DFT results

When the etch step (*Si)2(*SiH)Si(NH2) + H2O(g) + H2O(g) → (*Si)(*SiH)Si(NH2)(OH) + *SiH + H2O(g) (H2O breaking the Si-Si back bond, with a second H2O as the proton's relay) on (100) face of silicon in the 2×1 reconstruction, with each dimer passivated by one NH2 and one H and NH2 confined to one side of the row (1.18 nm² cell) is calculated with r2SCAN+rVV10 (remark: its k-points omit Γ, so the gap may be too wide), the lowest unoccupied level of the slab (after the step, with any gaseous product gone, relative to vacuum) is -2.91 eV.
When the reaction CH3* + H* → CH4(g) (recombinative desorption) at two top atoms that surface each other across a trough (Si-CH3 and Ge-H) on otherwise hydrogen-covered (110) surface of silicon (1.25 nm² cell) is calculated with r2SCAN+rVV10 (remark: its k-points omit Γ, so the gap may be too wide), the lowest unoccupied level of the slab (after the step, with any gaseous product gone, relative to vacuum) is -4.04 eV.
When the reaction N-H* + SiH3(NMe2) → N-SiH3* + HNMe2 (first ligand exchange) on β-Si3N4(0001) terminated with 6.0 NH2 and 6.0 NH groups per nm² (1.50 nm² cell) is calculated with HSE06-D3(BJ)//r2SCAN+rVV10, the lowest unoccupied level of the slab (after the step, with any gaseous product gone, relative to vacuum) is -0.81 eV.
We ran HSE06-D3(BJ)//r2SCAN+rVV10 on the reaction O-AlMe2* + OH → O-AlMe(OH)* + Me (ligand's substitution by a radical; following O-H* + AlMe3 → O-AlMe2* + CH4; the grafted Al is bonded to one O and one OH of the surface) on α-cristobalite SiO2(101) surface with 4.9 single silanol groups/nm² (1.63 nm² cell) and found that its lowest unoccupied level of the slab (after the step, with any gaseous product gone, relative to vacuum) is -1.29 eV.